With r²SCAN, we obtain for half-Heusler MgPtSb (F-43m) a cell volume per atom of 21 Å3/atom. Calculations on Cd4AsI5 (P3m1, No. 156) with r2SCAN+rVV10 yield a crystal density of 5.49 g cm⁻³, an energy above the convex hull of competing phases of 43 meV/atom and a cohesive energy of 2.10 eV atom⁻¹. With Boltzmann equation in PET-MAD, on a structure that the potential relaxed and DFT didn't, we obtain for HgAl4As4Te (Imm2, No. 44) (temperature: 300) an isotropic average of the lattice thermal conductivity κ_l at 300 K from MLP-based BTE calculations of 2.66 W/(m·K), a maximum directional lattice thermal conductivity κ_lat at T = 300 K (BTE with MLIP force constants) of 3.88 W/(m·K), a lowest directional lattice thermal conductivity at 300 K from the Boltzmann transport equation with a machine-learning interatomic potential of 0.98 W/(m·K), a κ_L anisotropy (max/min) at 300 K from the phonon BTE with an ML potential of 3.98, an isotropic average of κ_l at 300 K in the absence of isotopic disorder (MLFF-based Boltzmann transport calculation) of 2.67 W/(m·K) and a mean frequency-normalised phonon linewidth at 300 K from MLIP-based Boltzmann transport of 2.74 %. Calculations on VRe (Pm-3m, No. 221) with r²SCAN yield a crystal density of 14.28 g cm⁻³, an energy above the convex hull of competing phases of -61 meV/atom, a cohesive energy of 6.55 eV atom⁻¹ and a density of states at the Fermi energy of 0.43 per eV per atom. With GGA-PBEsol, we obtain for Mg2HfZr3N6 (C2, No. 5) a K_0 of 222 GPa. With a learned potential, Reuss's bound at 300 K, on a structure that the potential relaxed and DFT didn't, we obtain for Sc3TaS7 (Cccm, No. 66) a bulk modulus in the Reuss approximation at 300 K computed with a machine-learned force field of 36.2 GPa. Calculations on lithium vanadium disulfide (C2/m, No. 12) with r²SCAN yield an energy above the convex hull of competing phases of -32 meV/atom. Calculations on a (114)-oriented ZnCoS2 surface (P-4m2, No. 115) with r²SCAN yield a surface energy of 0.7 J/m².